Computed values

According to non-spin-polarized r2SCAN+rVV10//rev-vdW-DF2 in VASP, the reaction CH3CH2CH2* → CH3CH2CH* + H* on D023-ZrAl3(110) (remark: the same calculation in rev-vdW-DF2 missed its lab check; these minima needn't be the lowest) has a forward reaction barrier relative to the local minimum directly before the TS of 1.259 eV and a reverse barrier height measured from the first local minimum past the saddle point of 1.321 eV.